[GGA-PBEsol] Ru substituting for Al at the Σ5 (310)[001] symmetric tilt grain boundary in L12 Al3Sc, 0.95 solute atoms per nm² (remark: not checked against measurements): E_seg at the most stable site vs. the same site type in bulk Al₃Sc (negative if bound) = -1.51 eV